* KLiPdO2 (C2/m): DFT (r2SCAN) lowest optical phonon at the zone centre (negative if imaginary) -37.04 cm⁻¹
* Ga$_5$SbAs$_4$ (I-4m2): hybrid DFT (HSE06) formation energy -0.40 eV per atom
* Cd$_2$Hg$_2$STe$_3$ (R3m): Stillinger-Weber (force field) shear modulus (Hill average) 19.12 GPa, Young's modulus (Hill average) 50.55 GPa, elastic constant C11 76.07 GPa, elastic constant C12 35.70 GPa, elastic constant C13 31.31 GPa, elastic constant C33 77.05 GPa
* VSiSb (P4/nmm): hybrid DFT (HSE06) (remark: doubtful: it includes the strain energy of another functional's geometry) formation energy -0.38 eV per atom
* Ba$_2$GaSbO$_6$ (Fm-3m): PET-OMAD-S (machine-learned potential) bulk modulus 146 GPa
* AlGeSb (P-3m1): DFT-PBEsol elastic constant C33 107.3 GPa, elastic constant C44 25.90 GPa, Poisson's ratio (Hill average) 0.276, Vickers hardness (empirical estimate) 4.282 GPa, longitudinal speed of sound in a polycrystal 4.537 km/s, transverse speed of sound in a polycrystal 2.524 km/s
* Ti2TaAl5 (I4/mmm): DFT (r2SCAN) (remark: without LO-TO splitting) highest zone-center phonon frequency 346 cm⁻¹
* FeSi-type ReSi: MACE-MPA-0 (machine-learned potential) formation energy -0.32 eV per atom [expt.: formation enthalpy -52.7 kJ/mol (298 K)]
* Ga$_2$AlPAs$_2$ (Cm): hybrid DFT (HSE06) calculated band gap 2.09 eV
* Cd$_3$HgZn$_2$Se$_6$ (Cm): DFT (r2SCAN) volume 26.7 Å³ per atom
* Al$_6$NP$_5$ (Pmm2): r2SCAN+D3(BJ)-ATM hole mass (harmonic mean over directions) 0.422 m_e
* Cd$_3$Zn$_3$S$_2$Te$_4$ (P3m1): GW (G0W0@r2SCAN) calculated band gap 1.02 eV